crystal	symmetry	system	functional	remark	result
Hg3SeTe2	I-4m2	at 2 GPa	DFT (PBEsol)	-	volume 31.5 Å³ per atom
Pt3CoLa2Ge4	P-4m2	spins ferromagnetic	DFT (r2SCAN)	-	computed band gap 0.00 eV
Pt3Co2	C2/m	-	DFT (PBEsol)	-	lowest optical phonon at the zone centre (negative if imaginary) 118.0 cm⁻¹
C2H2N6O4	P21/c	at 4 GPa	HSE06+D3(BJ)	-	computed band gap 4.71 eV
NiCuSn8	C222	-	r2SCAN+rVV10	-	computed band gap 0.00 eV
SnZr2P	P63/mmc	-	DFT (PBEsol)	-	density of states within about 0.2 eV of the Fermi level 0.680 states/eV per atom
CuLu3GeS7	P63	at 7.5 GPa	hybrid DFT (HSE06)	-	volume 18.0 Å³ per atom
C26H10N4Se4	P-1	on the lattice of C26H10N4S4	r2SCAN+rVV10	doubtful	mean electron effective mass 1.13 electron masses
Cu2Ni2Co3	R3m	at 9 GPa	DFT-LDA	-	net magnetic moment 0.81 μB per atom
CoCu2Sr2O2Se2	I4/mmm	-	DFT (r2SCAN)	-	density of states within about 0.2 eV of the Fermi level 0.254 states/eV per atom; spin polarisation near the Fermi level -77.68 %; largest spin moment on one atom 2.174 μB
AlCo4W	F-43m	-	MACE-MPA-0 (machine-learned potential)	-	volume 11.6 Å³ per atom
Hf4N3	C2/m	-	hybrid DFT (HSE06)	-	computed band gap 0.00 eV
AlGaMn4N2	P-6m2	-	optPBE-vdW	-	net magnetic moment 0.83 μB per atom
Pt5Mo3	P4/mmm	-	BEEF-vdW	-	formation energy -0.29 eV per atom
Ra2SrAl2As4	C2/m	-	PET-MAD-S 1.6 (machine-learned potential)	without LO-TO splitting	highest zone-center phonon frequency 351 cm⁻¹
Mo5Pt4Mn	P4/mmm	-	DFT-LDA	-	computed band gap 0.00 eV